Simulation summary

| compound | space group | functional | result |
|---|---|---|---|
| trigonal Br6 Mg1 Tc1 | P-31m, no. 162 | r2SCAN with spin–orbit coupling | orbital moments (spins along [0.01 −0.04 1], Tc) 0.039 μB; orbital moments (spins along [0.01 −0.04 1], Br) 0.005 μB; orbital moments (spins along [−0.02 1 0.05], Tc) 0.029 μB; orbital moments (spins along [−0.02 1 0.05], Br) 0.003 μB |
| K2CeMnO4 | P2/m | r2SCAN with spin–orbit coupling | orbital moments (spins along [1 0 −0.22], Mn) 0.001 μB; orbital moments (spins along b, Mn) 0.003 μB |